| compound | symmetry | system | theory | remark | result |
|---|---|---|---|---|---|
| TaW4Mo5 | P4/mmm | - | EAM (force field) | - | C44 125.7 GPa; Poisson's ratio (Voigt–Reuss–Hill average) 0.303; longitudinal acoustic velocity (polycrystalline average) 5.574 km/s; aggregate shear-wave velocity VS 2.961 km/s; θD^el 390.6 K |
| Ag4BaAs2 | R-3m | - | SevenNet-l3i5 (machine-learned potential) | - | C44 10.00 GPa; Poisson's ratio (Voigt–Reuss–Hill average) 0.416; longitudinal acoustic velocity (polycrystalline average) 2.959 km/s; aggregate shear-wave velocity VS 1.122 km/s; θD^el 133.7 K |
| PdAuAgSn2 | P3m1 | - | PET-OMat-S (machine-learned potential) | - | C44 8.03 GPa; Poisson's ratio (Voigt–Reuss–Hill average) 0.447; longitudinal acoustic velocity (polycrystalline average) 3.010 km/s; aggregate shear-wave velocity VS 0.935 km/s; θD^el 114.5 K |
| Hf3TaBi2As2 | P3m1 | - | PET-OMAD-S (machine-learned potential) | - | C44 99.80 GPa; Poisson's ratio (Voigt–Reuss–Hill average) 0.306; longitudinal acoustic velocity (polycrystalline average) 3.823 km/s; aggregate shear-wave velocity VS 2.023 km/s; θD^el 242.2 K |
| CuInGeS4 | I-4 | - | PET-OMAD-S+D3(BJ) (machine-learned potential) | - | C44 36.37 GPa; Poisson's ratio (Voigt–Reuss–Hill average) 0.288; longitudinal acoustic velocity (polycrystalline average) 4.202 km/s; aggregate shear-wave velocity VS 2.292 km/s; θD^el 276.9 K |
| Mg2InBi5 | I4/mmm | - | PET-OMat-S (machine-learned potential) | doubtful: it relaxed to a cell whose proportions differ from the given one's by over 8% | C44 5.48 GPa; Poisson's ratio (Voigt–Reuss–Hill average) 0.453; longitudinal acoustic velocity (polycrystalline average) 2.391 km/s; aggregate shear-wave velocity VS 0.702 km/s; θD^el 77.22 K |
| Pt3Fe4 | R3 | - | PET-OMat-S (machine-learned potential) | - | C44 47.52 GPa; Poisson's ratio (Voigt–Reuss–Hill average) 0.351; longitudinal acoustic velocity (polycrystalline average) 4.156 km/s; aggregate shear-wave velocity VS 1.991 km/s; θD^el 278.2 K |
| Ag2CdSiO4 | I-4 | - | MACE-MPA-0 (machine-learned potential) | - | C44 5.14 GPa; Poisson's ratio (Voigt–Reuss–Hill average) 0.437; longitudinal acoustic velocity (polycrystalline average) 4.093 km/s; aggregate shear-wave velocity VS 1.371 km/s; θD^el 193.2 K |
| CaCu | Pm-3m | lattice fixed to that of CaZn | HSE06 | - | C44 13.02 GPa; Poisson's ratio (Voigt–Reuss–Hill average) 0.252; longitudinal acoustic velocity (polycrystalline average) 3.624 km/s; aggregate shear-wave velocity VS 2.088 km/s; θD^el 234.1 K |
| FrKNaBi | P-3m1 | - | PET-MAD-S 1.6 (machine-learned potential) | - | C44 6.66 GPa; Poisson's ratio (Voigt–Reuss–Hill average) 0.179; longitudinal acoustic velocity (polycrystalline average) 2.219 km/s; aggregate shear-wave velocity VS 1.388 km/s; θD^el 127.2 K |
| TaMoCo4 | P-3m1 | - | r²SCAN | - | C44 69.58 GPa; Poisson's ratio (Voigt–Reuss–Hill average) 0.335; longitudinal acoustic velocity (polycrystalline average) 5.299 km/s; aggregate shear-wave velocity VS 2.639 km/s; θD^el 379.1 K |
| Fe2NiB2 | P4/mbm | - | LDA | doubtful | C44 217.3 GPa; MCA energy (positive for easy-axis anisotropy) 0.050 meV/atom; Ku 1.017 MJ/m³; atomic orbital magnetic moment (most magnetic element) 0.008 μ_B; Poisson's ratio (Voigt–Reuss–Hill average) 0.311; longitudinal acoustic velocity (polycrystalline average) 7.937 km/s |